First-principles data

r²SCAN+U+rVV10 gives triclinic CrF₇W in P-1 a volume of 13 Å³/atom.

r²SCAN+rVV10 gives NiAs-type chromium(II) selenide a magnetisation with spins free to turn of 0.70 T and a lead of the lowest order, collinear or not, over parallel spins of 31 meV per magnetic atom.

r²SCAN+rVV10 gives monoclinic Co₂O₅Te in C2/c a bulk modulus of 100 GPa.

r2SCAN meta-GGA gives monoclinic Mo₂O₅Zn in Cm (remark: the magnetic order is undecided) a net magnetic moment of 0.0 μB/atom.

r2SCAN meta-GGA predicts that hexagonal B₂Hf₅ in P-6m2 has a formation energy of -0.5 eV/atom.

r²SCAN+rVV10 predicts that monoclinic Mg₃Rh₂Sb₄ in Cc has a net magnetic moment of 0.0 μB/atom.

r²SCAN+U gives FeF3 in P42/mnm a density of 3.66 g/cm³ and an energy above competing phases of 40 meV/atom. When FeF3 (hexagonal) is measured, the density is 3.52 g/cm³.

r²SCAN+rVV10 predicts that rhombohedral CaCdO₂ in R-3m has a net magnetic moment of 0.0 μB/atom.

r2SCAN meta-GGA predicts that Ca8La4Ni3Ti6N18 in I4/mmm (remark: the magnetic order is undecided) has a largest atomic moment of 0.68 μB, a magnetisation of 0.05 T, a size of the spin polarisation at Fermi level of 80 % and a lead of parallel spins over the best other order of 1 meV per magnetic atom.

r2SCAN meta-GGA predicts that cubic molybdenum monoxide in I4₁32 has a net magnetic moment of 0.0 μB/atom.

HSE06 hybrid DFT predicts that MnGa(AsO4)2 in C2 has a calculated least direct gap of 3.74 eV, a density of 3.62 g/cm³ and an energy above competing phases of 47 meV/atom.

r2SCAN meta-GGA predicts that the (111) surface of Cs2AuI in Fm-3m has a surface energy of 0.2 J/m2.

vdW-DF3-opt2 gives hexagonal NbSe₂Ti in P6₃/mmc a density of 7.19 g/cm³, an energy above competing phases of 96 meV/atom and a states at Fermi level of 0.67 per eV per atom.

r2SCAN meta-GGA gives rhombohedral manganese carbodiimide in R-3m a largest atomic moment of 4.19 μB, a magnetisation of 0.00 T and a lead of parallel spins over the best other order of -65 meV per magnetic atom.

DFT (PBEsol) gives the (210) cubic Be₃FeH₄ surface in P-43m (no spin) (remark: perhaps lowered by a distortion) a surface energy of 1.2 J/m2.

r2SCAN meta-GGA predicts that orthorhombic AuF₇SnSr in Cmme has a volume of 17 Å³/atom.